| Compound | Space group | Case | Theory | Remark | Energy relative to the Cm ordering with 54% unlike pairs [meV per atom] |
|---|---|---|---|---|---|
| In$_8$P$_3$Sb$_5$ | Cm, no. 8 | Cm atomic arrangement with 29% mixed pairs | DFT (PBEsol) | - | 8.349 |
| Zn$_2$CdHg$_2$Se$_2$Te$_3$ | P1, no. 1 | P1 atomic arrangement with 54% mixed pairs | r2SCAN meta-GGA | doubtful: it includes the strain energy of another functional's geometry | 0.625 |
| CaCu$_2$SiSe$_3$Te | Cm, no. 8 | Cm atomic arrangement with 44% mixed pairs | B1WC | doubtful: it includes the strain energy of another functional's geometry | 10.18 |